Computed values

compound & symmetry & functional & average distance from the Ag site to its 5 nearest neighbors [Å] \\
\hline
ordered AgAlSe$_{0.5}$S$_{1.5}$ & C2/m & DFT (PBEsol) & 3.028 \\